* LaAuGaAl2 (space group Imm2), (100) surface, 6.5 Å film: r2SCAN+SOC γ_surf 1.24 J/m2
* Ta5Mo (space group P-3m1), (10-10) surface, 15.9 Å film: EAM (force field) γ_surf 2.47 J/m2
* Rb2SrSn2Se4 (space group C2/m), (010) surface, 8.4 Å film: DFT (r2SCAN) γ_surf 0.30 J/m2
* RhPdBi4 (space group P4/mmm), (101) surface, 15.4 Å film: DFT (r2SCAN) γ_surf 0.59 J/m2